Calculated properties

compound, case, functional, remark, result
BPSG with an atomic ratio B:P:Si = 3:2:14 (modeled as Si₂₈B₆P₄O₇₅), "reaction P=O + HF → P(F)-OH of one molecule with one P=O bond, at one 1.46 Å bond picked for a low transition state and for a low product, with the attacked P bonded to 4 O, and the double bond's O to 1 P, at the transition state", r2SCAN+rVV10, the glass is a bond-switching model; other bonds change too; the highest of 2 saddles, Bader charge of the attacked P 3.78 e; Bader charge of the double bond's O -1.45 e; Bader charge of the molecule's F -0.81 e; Bader charge of the transferred H 0.70 e
Si₃₂P₄O₇₄ supercell representing PSG with Si/P = 8, "reaction P-O + H2 → P-H + H-O of one molecule with one P-O bond, at one 1.58 Å bond picked for a low transition state, with the attacked P bonded to 4 O, and the leaving O to 1 P and 1 Si at an angle of 143° to the bond, at the transition state", r2SCAN+rVV10, the glass is a bond-switching model; the highest of 2 saddles; the H passes by way of another atom; a higher saddle may lie on the way, Bader charge of the attacked P 3.68 e; Bader charge of the leaving O -1.60 e; Bader charge of the molecule's attacking H -0.47 e; Bader charge of the transferred H 0.49 e